compound, space group, system, method, remark, ω_max(Γ) [cm-1]
NaS2F2, C2/m, -, GGA-PBEsol, without LO-TO splitting, 747
TaSi2C3, P3m1, -1% uniaxial strain along [0001], GGA-PBEsol, without LO-TO splitting, 799
Ru3Zn, #123, -, GGA-PBEsol, without LO-TO splitting, 242
Na2BaSnCl6, R3, -, r2SCAN meta-GGA, without LO-TO splitting, 213